Within DFT-PBEsol, the (11$\bar{2}$0) surface of rhombohedral InAlAsSb [R3m] (d$_{slab}$ = 4.3 Å) is found to have a mean nearest-neighbour distance of 2.518 Å, an extent of the slab's atomic coordinates along the surface normal of 2.837 Å and a closest atom–atom distance of 2.435 Å.

Within DFT-PBE, Rh2O3 [R-3c] is found to have an E$_{f}$ of -0.67 eV/atom. When Rh2O3 (phase not stated) is measured, the formation enthalpy is -382.39 kJ/mol (298 K).

A neutral sodium vacancy defect in trigonal Na$_{2}$H [P$\bar{3}$m1] (supercell size: 27 atoms, chemical potential limit: H-rich) was studied in DFT-r2SCAN, where its formation energy equals 0.07 eV.

Ti2NbTaAl8 [Cm] was studied in PET-OMAD-S (machine-learned potential), where its K$_{0}$ equals 118 GPa.